First-principles data

La2MnCrO6 (space group P-1) by HSE06 => calculated least direct gap 2.73 eV
La-123 (Ba2LaCu3O7) (space group P4mm) by r2SCAN => mean Bader basin volume (Ba) 22.2 Å³, mean Bader basin volume (La) 17.0 Å³, mean Bader basin volume (Cu) 10.6 Å³, mean Bader basin volume (O) 12.3 Å³